Task: estimate the LDA result for rhombohedral BaSnS<sub>2</sub> (space group R-3m, no. 166).
Answer: min. optical phonon freq. at Γ (imag. as negative) 41.27 cm^-1